DFT results

- NaCdHBr2 in Pmmm, lattice fixed to that of NaZnHBr2: HSE06@PBE calculated smallest direct gap 3.581 eV